Calculated properties

Crystal & Symmetry & System & Theory & Remark & Result \\
\hline
amorphous In-Zn oxide (In:Zn = 1:5) & - & H atom (neighbours Zn at 1.65 Å (which has 3 O), Zn at 1.68 Å (3 O); nearest O at 2.71 and 2.74 Å) at an O vacancy holding two H (charge +1; as two H on metals; the missing O was bonded to 4 Zn; nearest metals Zn at 1.8 Å, Zn at 1.9 Å, Zn at 2.3 Å, Zn at 2.4 Å and Zn at 3.1 Å) & LAK on r2SCAN geometries & a learned potential made the glass; the structure isn't a minimum in HSE06; this form is never the stable one in HSE06 & isotropic ¹H hyperfine coupling 2 MHz; principal ¹H hyperfine value (smallest in size) 0.4 MHz; principal ¹H hyperfine value (middle in size) 1.5 MHz; principal ¹H hyperfine value (largest in size) 4.0 MHz \\
Cu2O(100) with 5.6 bridging OH per nm² (a model of copper's native oxide) & - & trichloro(cyclopentadienyl)hafnium adsorbed, 1.43 nm² cell, gas at 10 Pa & transition-state theory on rev-vdW-DF2//r2SCAN+rVV10 & not checked against measurements; includes a rearrangement of the surface & log10 of the equilibrium fractional coverage by the intact molecule, ignoring reactions (250 °C) -5.1 \\
H/Si(100)-(2×1) at one H per dimer atom & - & (1,3-cyclohexadiene)(p-cymene)ruthenium adsorbed, 1.18 nm² cell & optB88-vdW//r2SCAN+rVV10 & not checked against measurements; crowded by its periodic images & molecular adsorption energy (negative if bound) -1.02 eV \\
tetragonal (P42/nmc) Hf0.5Zr0.5O2 with C on 6.25% of the cation sites & - & stress-free, one quasi-random Hf15Zr15C2O64 cell & r2SCAN+rVV10 & the tetragonal cell is distorted, and is tetragonal only on average & mean Bader charge of C 2.36 e; mean Bader charge of Hf 2.73 e; mean Bader charge of Zr 2.70 e; mean Bader charge of O -1.35 e \\
gaseous Si3H8 & - & name: trisilane & B2GP-PLYP-D3(BJ)//ωB97X-D3(BJ) & not checked against measurements; the ion is at best metastable & adiabatic electron affinity -0.25 eV; anion vertical detachment energy 0.78 eV \\
m-HfO$_2$ & - & Ir$_{Hf}$, charge -1, atom: O with 3 Hf at 2.06 to 2.11 Å, 2.9 Å from the defect & HSE06 ΔSCF on r2SCAN geometries & such values missed their lab check & core-level O 1s binding-energy shift (relative to the same site in the perfect crystal) -0.99 eV; core-level O 1s binding-energy shift (relative to the mean over O's sites in the perfect crystal) -0.73 eV \\
amorphous In-Ga-Zn oxide (In:Ga:Zn = 5:1:6) & - & H atom (neighbours Ga at 1.67 Å (which has 3 O), In at 1.83 Å (5 O); nearest O at 2.29 and 2.63 Å) at an O vacancy holding one H (charge -1; as H on metal; the missing O was bonded to 1 In, 1 Ga and 2 Zn; nearest metals Zn at 1.9 Å, Ga at 1.9 Å, In at 2.2 Å, Zn at 2.3 Å and Zn at 3.4 Å) & r2SCAN & such values missed their lab check, which had only other elements; a learned potential made the glass; it may ionize in a larger cell; metals trap two of the electrons, and in HSE06 such forms are almost never as stable as charge +1 & quadrupole coupling C_Q of ²H 0.086 MHz; field-gradient asymmetry η 0.19 \\
a-SiO$_2$ (4.1 OH/nm²) & - & reaction [C4H10O2Si]H* + Ru(EtCp)2 → [C4H10O2Si]Ru(EtCp)* + EtCpH (Ru(EtCp)2 = bis(ethylcyclopentadienyl)ruthenium) at a full inhibitor layer of butyltrihydroxysilane (bound by Si(nBu)(OH)3 + H* → SiC4H11O2* + H2O; 2.8 per nm²), less one molecule per cell,, 1.45 nm² cell & optB88-vdW//r2SCAN+rVV10 & not checked against measurements; an unconfirmed saddle; one patch of a glass that a learned potential made; the slab has a lower form & transition-state energy (relative to the separated reactants) 0.63 eV; activation barrier (from the adsorbed state) 2.02 eV \\
short-circuited SrRuO$_3$/BaTiO$_3$/SrRuO$_3$ (001) capacitor with a tetragonal P4mm film and RuO$_2$-terminated electrodes & - & 17 cation planes thick, ending in BaO, cubic perovskite SrRuO3 strained to fit the film, abrupt single-domain model, with Pb in place of all the outermost cations at its top interface, at the top electrode & PBEsol with a finer k-mesh on r2SCAN+rVV10 geometries & the same calculation in r2SCAN+rVV10 missed its lab check; sensitive to spin; a band edge may be pinned at the Fermi level; a band edge is near the Fermi level in r2SCAN+rVV10, so carriers may spill into the film; includes any change in the interface's bonding & change in the electron barrier on polarization switching (pointing away from the electrode minus toward it) 0.53 eV \\
detachment of the C(CH$_2$)CHCHCHCH ring from Rh(cyclo[C(CH$_2$)CHCHCHCH])* on Rh(211), with both the ring and Rh remaining adsorbed & - & - & rev-vdW-DF2 & this method missed its lab check & activation barrier from the adsorbed reactant 0.48 eV \\
La-doped wurtzite Al$_{0.67}$Sc$_{0.33}$N with La on 8.33% of cation sites & - & (0001) film at +2% biaxial strain, one quasi-random Al28Sc16La4N48 cell & r2SCAN & the same calculation in HSE06 missed its lab check & calculated band gap (counting any defect levels) 2.90 eV \\
polar orthorhombic ZrO$_2$ (space group 29) with a cation-site Ce fraction of 6.25% & - & (111) film at -2% biaxial strain, one quasi-random Zr30Ce2O64 cell, uniform polarization reversal through the tetragonal structure & r2SCAN+rVV10 & not checked against measurements & switching barrier 32.2 meV per formula unit; energy of the reversed state relative to the start, with the dopants left in place 7.5 meV per formula unit; spontaneous polarization (half the charge switched along c) 55.0 μC/cm²; spontaneous polarization (normal to the film) 32.8 μC/cm² \\
fluorinated m-ZrO$_2$($\bar{1}$11) with 18.0 F/nm² & - & ligand transfer F* + Hacac → acac* + HF, which hands acac to a top Zr atom (originally bonded to 5 F and 3 O), 1.33 nm² cell & RPBE//r2SCAN+rVV10 & not checked against measurements; the starting site has a lower form; the surface is metastable, as it has a lower form & adsorption energy before reaction (negative if bound) 0.04 eV; reaction energy (from the separated reactants to the separated products, in the surface's lowest form found) 0.77 eV \\
sinoite (Si$_2$N$_2$O) & - & V$_{O}$-V$_{O}$, charge -1, spin 1/2, about Cs symmetry, nucleus: Si with 3 N at 1.76 to 1.83 Å and 1 Si at 2.44 Å, with the most spin, mean of 2 alike & PBEsol on HSE06 geometries & - & net spin on the atom (in its Voronoi cell) 0.162 electrons \\
vacuum-separated Hf$_{0.5}$Zr$_{0.5}$O$_2$ (111) slab containing 3 cation planes and constructed from the nonpolar orthorhombic structure (space group Pbcn) & - & indexed on a 4.9 × 5.7 × 5.2 Å cell, Hf and Zr in alternate planes, bare & HSE06 on r2SCAN+rVV10 geometries & not checked against measurements & energy of the crystal that it was cut from relative to the bulk monoclinic (P21/c) phase 84.1 meV per cation \\
substitutional silicon on the indium site with additional hydrogen in the vicinity of the amorphous Al$_2$O$_3$/bixbyite In$_2$O$_3$(001) interface & - & 3.7 Å into the bixbyite In2O3 from interface 1 & r2SCAN & one site in one model; not checked against measurements & passivation reaction energy (negative if exothermic) exchanging atoms with H2 molecules (Fermi level at mid-gap of bixbyite In2O3) -1.41 eV \\
SF$_6$ adsorbed on hydroxylated hexagonal La$_2$O$_3$(0001) with 10.0 OH per nm² & - & coverage 0.83 per nm², reacted: split into SF4 (unbound) and 2 × F (on La), 2 S-F bonds opened & RPBE-D3//r2SCAN+rVV10 & not checked against measurements; one of several forms of this termination; the surface is metastable, as it has a lower form; other products may be lower & reactive adsorption energy from the gas (negative if exothermic) -2.11 eV \\
4H-SiC & - & N$_{i}$, net spin 1 μB at charge +2 and 0 μB at charge +1 & HSE06 & - & transition level above valence band (+2/+1) 0.11 eV; transition level below conduction band (+2/+1) 3.03 eV \\
amorphous indium-gallium oxide (1:1 In:Ga) & - & In atom (bonded to 6 O; 3.73 Å from the defect) at an O vacancy holding one H (charge -1; as H on metal; the missing O was bonded to 2 In and 1 Ga; nearest metals In at 1.8 Å, In at 2.1 Å, Ga at 2.1 Å, In at 3.7 Å and Ga at 3.7 Å) & r2SCAN & such values missed their lab check, which had only other elements; a learned potential made the glass; metals trap two of the electrons, and in HSE06 such forms are almost never as stable as charge +1 & quadrupole coupling C_Q of ¹¹⁵In 254 MHz; field-gradient asymmetry η 0.39 \\
single H adatom on the Ir(111) surface & - & - & r2SCAN+rVV10 & - & distance to the nearest Ir atom (at the easiest hop's saddle) 1.64 Å; height above the clean surface's outermost atom (at the easiest hop's saddle) 1.37 Å; Bader charge (at the easiest hop's saddle) -0.08 e; magnitude of its Hirshfeld spin moment (at the easiest hop's saddle) 0.00 μB \\
gas-phase dissociative electron attachment e⁻ + SnCl2(SMe2) → SnCl(SMe2)⁻ (as loosely held pieces) + Cl & - & - & B2GP-PLYP-D3(BJ)//ωB97X-D3(BJ) & not checked against measurements & thermochemical threshold energy at 0 K 3.21 eV \\
hafnium silicate model compound Si(OH)$_3$-OHf(OH)$_3$ undergoing H$_3$PO$_4$-facilitated Si–O hydrolysis in water & - & 3 further explicit waters, etchant at 1 mol/L, associative path & LC-ωPBE-D3(BJ)/SMD//B3LYP-D4 & this method missed its lab check; includes the metal's uptake of water; the metal may hold too few waters; forms with a further bridge, which can be much lower, were left out & Gibbs energy of the reactant complex relative to the separated reactants (25 °C) -79.5 kJ/mol; Gibbs energy of the first transition state relative to the separated reactants (Si-O forms and H transfer, 25 °C) 2.2 kJ/mol; Gibbs energy of the first intermediate relative to the separated reactants (adduct, 25 °C) -5.0 kJ/mol; Gibbs energy of the second transition state relative to the separated reactants (H transfer, 25 °C) -0.5 kJ/mol; Gibbs energy of the second intermediate relative to the separated reactants (adduct, 25 °C) 1.6 kJ/mol; Gibbs energy of the product complex relative to the separated reactants (25 °C) -72.2 kJ/mol \\
Zn$_2$SnO$_4$ & P4$_1$22 & Bi$_{Zn}$, on the 4c site with 4 O neighbours at a mean 1.99 Å & r2SCAN with HSE06 band edges & - & zero phonon line (electron capture at charge +2) 2.45 eV; relaxation energy (electron capture at charge +2) 0.58 eV; mean phonon energy (electron capture at charge +2) 75 meV; lower bound on the Huang Rhys factor (electron capture at charge +2) 7.7; classical barrier to nonradiative capture (electron capture at charge +2) 1.52 eV; emission width at 300 K (electron capture at charge +2) 0.52 eV \\
amorphous indium-zinc oxide (1:3 In:Zn) & - & O atom (bonded to 1 In and 3 Zn at 1.93 to 2.12 Å), defect-free, quenched sample 4 & r2SCAN with semicore states & such values missed their lab check; a learned potential made the glass & quadrupole coupling C_Q of ¹⁷O -1.83 MHz \\
the gas-phase reaction HfBr(NMe2)3 → Hf(NMe2)3 + Br & - & - & a collision-limit estimate on ωB97M-V//PBE0-D3(BJ) & not checked against measurements & log10 of an upper bound on the high-pressure rate constant in s⁻¹ (200 °C) -35.6; log10 of an upper bound on the high-pressure rate constant in s⁻¹ (300 °C) -26.4; log10 of an upper bound on the high-pressure rate constant in s⁻¹ (400 °C) -19.9 \\
gaseous ZnCl(iPr-amd)⁺ & - & doublet, cation of: chloro(N,N'-diisopropylacetamidinato)zinc & ωB97X-D3(BJ) & - & Zn-Cl distance 2.080 Å; Zn-N distance (center to ligand) 2.068 Å; smallest Cl-Zn-N angle 148 degrees; largest Cl-Zn-N angle 149 degrees; N-Zn-N angle 63 degrees \\
gas-phase ion-pair formation e⁻ + CoCl2(PMe3) → CoCl2⁻ + PMe3⁺ + e⁻ & - & - & B2GP-PLYP-D3(BJ)//ωB97X-D3(BJ) & not checked against measurements; spin-contaminated & thermochemical threshold energy at 0 K 6.35 eV \\
bond scission of adsorbed CH$_2$C(CH)CH$_2$ that gives CH$_2$C(C)CH$_2$* and H* on ruthenium (10$\bar{1}$5) & - & - & RPBE//rev-vdW-DF2 & - & activation barrier from the adsorbed reactant 0.04 eV \\
a-In–Ga–Zn–O with cation ratio In:Ga:Zn = 10:1:1 & - & In atom (bonded to 5 O; 3.22 Å from the defect) at an O vacancy holding one H (charge +1; as H on metal; the missing O was bonded to 4 In; nearest metals In at 2.2 Å, In at 2.2 Å, In at 2.3 Å, In at 2.3 Å and In at 3.4 Å) & r2SCAN & not checked against measurements; a learned potential made the glass; without the cell's charged background, about 0.2 eV higher per unit of positive charge; with the core hole its sign may differ & initial-state In 1s binding-energy shift (relative to its element's mean in the defect-free film) 0.35 eV; initial-state In 1s binding-energy shift (relative to the same atom without the defect) 0.05 eV \\
dissociative attachment of an electron to an isolated Ta(OH) molecule yielding OH⁻ and atomic Ta & - & - & B2GP-PLYP-D3(BJ)//ωB97X-D3(BJ) & not checked against measurements; includes a large, rough spin-orbit shift; spin-contaminated; an atom's spin-orbit lowering may be too small & thermochemical threshold energy at 0 K 2.95 eV \\
amorphous Ga2O3 & - & O atom (bonded to 3 Ga; 3.20 Å from the defect) at an O vacancy holding one H (charge +1; as H on metal; the missing O was bonded to 3 Ga; nearest metals Ga at 1.7 Å, Ga at 2.5 Å, Ga at 2.6 Å, Ga at 3.6 Å and Ga at 3.6 Å) & HSE06 on r2SCAN geometries & such values missed their lab check; a learned potential made the glass; includes a lasting rearrangement of the glass & quadrupole coupling C_Q of ¹⁷O 6.09 MHz \\
cleavage of the Ga–O bond of [Ga(OH)$_3$-OSi(OH)$_3$]⁻ (a cluster model for gallium silicate) by HF$_2$⁻ in water & - & 3 further explicit waters, etchant at 1 mol/L, a path on which the metal first binds the new group & ωB97M-V/SMD//B3LYP-D4 & this method missed its lab check; continuum solvation is poor at so high a charge; the metal has fewer neighbors than in many solids, so may react far more easily than its film; the metal may hold too few waters; ωB97M-V's barriers on metals are below measured ones; forms with a further bridge, which can be much lower, were left out & Gibbs energy barrier at 25 °C (largest rise from the reactants or any minimum reached first) 42.7 kJ/mol; log10 of the Eyring rate per bond in s⁻¹ (25 °C, 1 mol/L of etchant) 5.3 \\